Task: estimate the Boltzmann equation in r2SCAN+U result for rhombohedral MgMnTi₂O₆ [R3] (remark: without scattering by spins).
Answer: lattice thermal conductivity anisotropy κ_max/κ_min at 300 K (r2SCAN+U, BTE) 1.12, κ_lat along the lowest-conductivity axis (T = 300 K, BTE, r²SCAN+U) 7.62 W/m·K and average lattice thermal conductivity at 300 K from the Boltzmann transport equation with r2SCAN+U 8.25 W/m·K

Task: estimate the Boltzmann equation in r2SCAN+U result for monoclinic Cu₂ScO₄ [C2/c] (remark: without scattering by spins).
Answer: lattice thermal conductivity anisotropy κ_max/κ_min at 300 K (r2SCAN+U, BTE) 1.39, κ_lat along the lowest-conductivity axis (T = 300 K, BTE, r²SCAN+U) 11.42 W/m·K and average lattice thermal conductivity at 300 K (r2SCAN+U) 13.2 W/m·K

Task: estimate the Boltzmann equation in r2SCAN+U result for triclinic BaCuO₂(O₂) [P1̄] (remark: without scattering by spins).
Answer: lattice thermal conductivity anisotropy κ_max/κ_min at 300 K (r2SCAN+U, BTE) 1.54, κ_lat along the lowest-conductivity axis (T = 300 K, BTE, r²SCAN+U) 2.12 W/m·K, average lattice thermal conductivity at 300 K from the Boltzmann transport equation with r2SCAN+U 2.64 W/m·K and κ_l,avg at T = 300 K and grain size d = 50 nm from r²SCAN+U 1.7 W/m·K

Task: estimate the Boltzmann equation in r2SCAN+U result for CuMoO4-III [P-1] (remark: without scattering by spins).
Answer: lattice thermal conductivity anisotropy κ_max/κ_min at 300 K (r2SCAN+U, BTE) 3.72, κ_lat along the lowest-conductivity axis (T = 300 K, BTE, r²SCAN+U) 2.26 W/m·K, average lattice thermal conductivity at 300 K from the Boltzmann transport equation with r2SCAN+U 5.88 W/m·K and κ_l,avg at T = 300 K and grain size d = 50 nm from r²SCAN+U 3.8 W/m·K

Task: estimate the Boltzmann equation in r2SCAN+U result for Cu2Ge3O8 [C2/m] (remark: without scattering by spins).
Answer: lattice thermal conductivity anisotropy κ_max/κ_min at 300 K (r2SCAN+U, BTE) 1.30, κ_lat along the lowest-conductivity axis (T = 300 K, BTE, r²SCAN+U) 9.51 W/m·K and average lattice thermal conductivity at 300 K (r2SCAN+U) 11.3 W/m·K

Task: estimate the Boltzmann equation in r2SCAN+U result for monoclinic Ca₃Mo₂O₇ [Cc] (remark: without scattering by spins).
Answer: lattice thermal conductivity anisotropy κ_max/κ_min at 300 K (r2SCAN+U, BTE) 1.30, κ_lat along the lowest-conductivity axis (T = 300 K, BTE, r²SCAN+U) 4.29 W/m·K and average lattice thermal conductivity at 300 K (r2SCAN+U) 4.97 W/m·K

Task: estimate the Boltzmann equation in r2SCAN+U result for tetragonal Cu₅MgO₈ [I4̄m2] (remark: without scattering by spins).
Answer: lattice thermal conductivity anisotropy κ_max/κ_min at 300 K (r2SCAN+U, BTE) 1.19, κ_lat along the lowest-conductivity axis (T = 300 K, BTE, r²SCAN+U) 12.15 W/m·K and average lattice thermal conductivity at 300 K from the Boltzmann transport equation with r2SCAN+U 13.67 W/m·K

Q: What does Boltzmann equation in r2SCAN+U give for monoclinic Y₅Mo₂O₁₂ [C2] (remark: without scattering by spins)?
A: The lattice thermal conductivity anisotropy κ_max/κ_min at 300 K (r2SCAN+U, BTE) is 1.29, the κ_lat along the lowest-conductivity axis (T = 300 K, BTE, r²SCAN+U) is 1.74 W/m·K and the average lattice thermal conductivity at 300 K (r2SCAN+U) is 1.96 W/m·K.